Computed values

substitutional W at the Ir site of the Σ5 (310)[001] symmetric tilt grain boundary in CsCl-type IrAl, Ir-site substitution at the site of greatest compression, GB area per solute 0.85 nm²
functional: r2SCAN meta-GGA
remark: not checked against measurements
segregation energy relative to a substitutional site in bulk IrAl (negative = favorable segregation): 0.72 eV